Computed values

Q: What does HSE06+SOC give for free carriers (electrons) in rhombohedral Ga3VO7 in #160 (remark: The electrons are so heavy that they may hop rather than move in bands, which the calculation assumes)?
A: The 600 K Seebeck coefficient when doped to 1e+18 carriers per cubic centimeter is -874 uV/K, the 600 K Seebeck coefficient when doped to 1e+19 carriers per cubic centimeter is -675 uV/K, the 600 K Seebeck coefficient when doped to 1e+20 carriers per cubic centimeter is -477 uV/K and the 600 K Seebeck coefficient when doped to 1e+21 carriers per cubic centimeter is -277 uV/K.

Q: What does r²SCAN+SOC give for positive charge carriers (holes) in trigonal Na2ThF6 in #150 (remark: The holes are so heavy that they may hop rather than move in bands, which the calculation assumes)?
A: The 600 K Seebeck coefficient when doped to 1e+18 carriers per cubic centimeter is 827 uV/K, the 600 K Seebeck coefficient when doped to 1e+19 carriers per cubic centimeter is 629 uV/K, the 600 K Seebeck coefficient when doped to 1e+20 carriers per cubic centimeter is 430 uV/K and the 600 K Seebeck coefficient when doped to 1e+21 carriers per cubic centimeter is 232 uV/K.

Q: What does r²SCAN+SOC give for positive charge carriers (holes) in orthorhombic Ba2BiVO6 in #36 (remark: The holes are so heavy that they may hop rather than move in bands, which the calculation assumes)?
A: The 600 K Seebeck coefficient when doped to 1e+18 carriers per cubic centimeter is 748 uV/K, the 600 K Seebeck coefficient when doped to 1e+19 carriers per cubic centimeter is 549 uV/K, the 600 K Seebeck coefficient when doped to 1e+20 carriers per cubic centimeter is 350 uV/K and the 600 K Seebeck coefficient when doped to 1e+21 carriers per cubic centimeter is 146 uV/K.

Q: What does HSE06+SOC give for positive charge carriers (holes) in monoclinic Cu2ZnSiSe2S2 in #5?
A: The 600 K Seebeck coefficient when doped to 1e+18 carriers per cubic centimeter is 668 uV/K, the 600 K Seebeck coefficient when doped to 1e+19 carriers per cubic centimeter is 471 uV/K, the 600 K Seebeck coefficient when doped to 1e+20 carriers per cubic centimeter is 283 uV/K and the 600 K Seebeck coefficient when doped to 1e+21 carriers per cubic centimeter is 139 uV/K.

Task: estimate the HSE06+SOC result for free carriers (electrons) in cubic cesium hexafluorogermanate (Cs2GeF6) in #225.
Answer: 600 K Seebeck coefficient when doped to 1e+18 carriers per cubic centimeter -509 uV/K, 600 K Seebeck coefficient when doped to 1e+19 carriers per cubic centimeter -313 uV/K and 600 K Seebeck coefficient when doped to 1e+20 carriers per cubic centimeter -136 uV/K

Task: estimate the HSE06+SOC result for positive charge carriers (holes) in orthorhombic Sn2SeS in #31.
Answer: 600 K Seebeck coefficient when doped to 1e+18 carriers per cubic centimeter 566 uV/K, 600 K Seebeck coefficient when doped to 1e+19 carriers per cubic centimeter 368 uV/K, 600 K Seebeck coefficient when doped to 1e+20 carriers per cubic centimeter 177 uV/K and 600 K Seebeck coefficient when doped to 1e+21 carriers per cubic centimeter 50 uV/K

Q: What does r²SCAN+SOC give for free carriers (electrons) in delafossite-type CuNbN2 (remark: The undoped crystal's own electrons and holes change the coefficient by 10 μV/K or more up to 10¹⁸ per cm³ at 600 K and up to 10¹⁹ at 900 K, and the second set's often at heavier doping and lower temperature too. Those values hang on the gap, and on giving electrons and holes the same relaxation time. r2SCAN usually makes a gap too narrow. HSE06 gives these bands a gap of 1.12 eV)?
A: The 600 K Seebeck coefficient when doped to 1e+18 carriers per cubic centimeter is -324 uV/K, the 600 K Seebeck coefficient when doped to 1e+19 carriers per cubic centimeter is -394 uV/K, the 600 K Seebeck coefficient when doped to 1e+20 carriers per cubic centimeter is -217 uV/K and the 600 K Seebeck coefficient when doped to 1e+21 carriers per cubic centimeter is -96 uV/K.

Q: What does r²SCAN+SOC give for free carriers (electrons) in pyrite-type zinc diselenide (remark: The undoped crystal's own electrons and holes change the coefficient by 10 μV/K or more up to 10¹⁸ per cm³ at 900 K, and the second set's often at heavier doping and lower temperature too. Those values hang on the gap, and on giving electrons and holes the same relaxation time. r2SCAN usually makes a gap too narrow. HSE06 gives these bands a gap of 1.64 eV)?
A: The 600 K Seebeck coefficient when doped to 1e+18 carriers per cubic centimeter is -668 uV/K, the 600 K Seebeck coefficient when doped to 1e+19 carriers per cubic centimeter is -470 uV/K, the 600 K Seebeck coefficient when doped to 1e+20 carriers per cubic centimeter is -275 uV/K and the 600 K Seebeck coefficient when doped to 1e+21 carriers per cubic centimeter is -107 uV/K.

Q: What does HSE06+SOC give for positive charge carriers (holes) in alpha-selenium dioxide?
A: The 600 K Seebeck coefficient when doped to 1e+18 carriers per cubic centimeter is 716 uV/K, the 600 K Seebeck coefficient when doped to 1e+19 carriers per cubic centimeter is 518 uV/K, the 600 K Seebeck coefficient when doped to 1e+20 carriers per cubic centimeter is 322 uV/K and the 600 K Seebeck coefficient when doped to 1e+21 carriers per cubic centimeter is 147 uV/K.

Q: What does HSE06+SOC give for free carriers (electrons) in hexagonal Pd2Ge in #189?
A: The 600 K Seebeck coefficient when doped to 1e+18 carriers per cubic centimeter is 5 uV/K, the 600 K Seebeck coefficient when doped to 1e+19 carriers per cubic centimeter is 5 uV/K, the 600 K Seebeck coefficient when doped to 1e+20 carriers per cubic centimeter is 5 uV/K and the 600 K Seebeck coefficient when doped to 1e+21 carriers per cubic centimeter is 4 uV/K.

Q: What does r²SCAN+SOC give for free carriers (electrons) in high-temperature clinoenstatite (magnesium metasilicate) in #15?
A: The 600 K Seebeck coefficient when doped to 1e+18 carriers per cubic centimeter is -479 uV/K, the 600 K Seebeck coefficient when doped to 1e+19 carriers per cubic centimeter is -284 uV/K and the 600 K Seebeck coefficient when doped to 1e+20 carriers per cubic centimeter is -114 uV/K.

Task: estimate the r²SCAN+SOC result for electrons in KSb2 in C2/m (remark: The undoped crystal's own electrons and holes change the coefficient by 10 μV/K or more up to 10¹⁸ per cm³ at 600 K and up to 10¹⁹ at 900 K, and the second set's often at heavier doping and lower temperature too. Those values hang on the gap, and on giving electrons and holes the same relaxation time. r2SCAN usually makes a gap too narrow. HSE06 gives these bands a gap of 0.64 eV).
Answer: 600 K Seebeck coefficient when doped to 1e+18 carriers per cubic centimeter -323 uV/K, 600 K Seebeck coefficient when doped to 1e+19 carriers per cubic centimeter -264 uV/K, 600 K Seebeck coefficient when doped to 1e+20 carriers per cubic centimeter -136 uV/K and 600 K Seebeck coefficient when doped to 1e+21 carriers per cubic centimeter -61 uV/K

Q: What does r²SCAN+SOC give for holes in LaF3 in P63cm?
A: The 600 K Seebeck coefficient when doped to 1e+18 carriers per cubic centimeter is 760 uV/K, the 600 K Seebeck coefficient when doped to 1e+19 carriers per cubic centimeter is 562 uV/K, the 600 K Seebeck coefficient when doped to 1e+20 carriers per cubic centimeter is 366 uV/K and the 600 K Seebeck coefficient when doped to 1e+21 carriers per cubic centimeter is 187 uV/K.

Task: estimate the HSE06+SOC result for electrons in MoTe2 in P-6m2.
Answer: 600 K Seebeck coefficient when doped to 1e+18 carriers per cubic centimeter -689 uV/K, 600 K Seebeck coefficient when doped to 1e+19 carriers per cubic centimeter -491 uV/K, 600 K Seebeck coefficient when doped to 1e+20 carriers per cubic centimeter -296 uV/K and 600 K Seebeck coefficient when doped to 1e+21 carriers per cubic centimeter -126 uV/K

Task: estimate the r²SCAN+SOC result for free carriers (electrons) in orthorhombic K2NiAs2 in #63 (remark: The undoped crystal's own electrons and holes change the coefficient by 10 μV/K or more up to 10¹⁸ per cm³ at 300 K, up to 10¹⁹ at 600 K and up to 10²⁰ at 900 K, and the second set's often at heavier doping and lower temperature too. Those values hang on the gap, and on giving electrons and holes the same relaxation time. r2SCAN usually makes a gap too narrow. HSE06 gives these bands a gap of 1.41 eV).
Answer: 600 K Seebeck coefficient when doped to 1e+18 carriers per cubic centimeter -221 uV/K, 600 K Seebeck coefficient when doped to 1e+19 carriers per cubic centimeter -281 uV/K, 600 K Seebeck coefficient when doped to 1e+20 carriers per cubic centimeter -246 uV/K and 600 K Seebeck coefficient when doped to 1e+21 carriers per cubic centimeter -110 uV/K

Task: estimate the r²SCAN+SOC result for electrons in CaSnSiO5 in C2/c.
Answer: 600 K Seebeck coefficient when doped to 1e+18 carriers per cubic centimeter -478 uV/K, 600 K Seebeck coefficient when doped to 1e+19 carriers per cubic centimeter -284 uV/K and 600 K Seebeck coefficient when doped to 1e+20 carriers per cubic centimeter -114 uV/K